First-principles data

With MACE-MPA-0+D3(BJ) (machine-learned potential), we obtain for Mo2SSe2Te in P3m1, trigonal (+1.5% biaxial strain in the (0001) plane) an atomic volume of 21.2 Å3/atom.